formula	space group	system	experimental value	theory	result
TiVO4	Cmmm	(100) surface, 9.8 Å film	-	MACE-MPA-0 (machine-learned potential)	E_surf 0.48 J m-2
rock salt strontium oxide(001)	Fm-3m, #225	15.4-Å-thick slab	SrO (Fm-3m): electron affinity 1 eV	PBEsol	CBM depth below vacuum 1.05 eV